Simulation summary

Formula, Symmetry, Functional, Electrical resistivity at 300 K [uOhm cm]
NbGeSb, P4/nmm, r2SCAN, 38.3